DFT results

Within r2SCAN, a monoclinic ordered In$_{0.2}$Ga$_{0.8}$As(010) slab (space group Cm) (4.1 Å thick layer) is found to have an electron affinity χ of 3.56 eV.

Within r2SCAN, a tetragonal BiGaNi$_{2}$Hf$_{2}$(100) slab (space group I$\bar{4}$2d) (8.5 Å thick layer) is found to have an electron affinity χ of 4.00 eV.